First-principles data

With isotropic Eliashberg theory in r2SCAN, we obtain for V2Cr2SiB6 (Cmmm, #65) an isotropic Eliashberg Tc (r2SCAN) of 0.0 K.
Calculations on Tc4GeSi (P4/mmm, #123) with isotropic Eliashberg theory in r2SCAN yield an isotropic Eliashberg Tc (r2SCAN) of 1.2 K.
Calculations on Ti4ZnB4 (Immm, #71) with isotropic Eliashberg theory in r2SCAN yield an isotropic Eliashberg Tc (r2SCAN) of 0.0 K.
With isotropic Eliashberg theory in r2SCAN, we obtain for CoBe8Ga (R-3m, #166) an isotropic Eliashberg Tc (r2SCAN) of 1.2 K.
With isotropic Eliashberg theory in r2SCAN, we obtain for LaMg12 (I4/mmm, #139) an isotropic Eliashberg Tc (r2SCAN) of 0.0 K.
Calculations on MAX-phase Ti2GaN with isotropic Eliashberg theory in r2SCAN yield an isotropic Eliashberg Tc (r2SCAN) of 0.0 K.
Calculations on Ti2Pt15Sn3 (R-3m, #166) with isotropic Eliashberg theory in r2SCAN yield an isotropic Eliashberg Tc (r2SCAN) of 0.0 K.
Calculations on Ho4Sb3 (I-43d, #220) with isotropic Eliashberg theory in r2SCAN yield an isotropic Eliashberg Tc (r2SCAN) of 1.6 K.
With isotropic Eliashberg theory in r2SCAN, we obtain for ScNbC2 (R-3m, #166) an isotropic Eliashberg Tc (r2SCAN) of 0.0 K.
With isotropic Eliashberg theory in r2SCAN, we obtain for ZrTi5C3 (C2/m) an isotropic Eliashberg Tc (r2SCAN) of 0.3 K.
With isotropic Eliashberg theory in r2SCAN, we obtain for W5Re3 (P-4m2, #115) an isotropic Eliashberg Tc (r2SCAN) of 13.1 K.
With isotropic Eliashberg theory in r2SCAN, we obtain for Mg2AgB3 (P-3m1, #164) an isotropic Eliashberg Tc (r2SCAN) of 3.4 K.
Calculations on Be4ZnSiC4 (P-4m2, #115) with isotropic Eliashberg theory in r2SCAN yield an isotropic Eliashberg Tc (r2SCAN) of 11.5 K.
Calculations on Nb3C2H (Immm) with isotropic Eliashberg theory in r2SCAN yield an isotropic Eliashberg Tc (r2SCAN) of 0.2 K.
Calculations on AcCd2 (Imma, #74) with isotropic Eliashberg theory in r2SCAN yield an isotropic Eliashberg Tc (r2SCAN) of 2.0 K.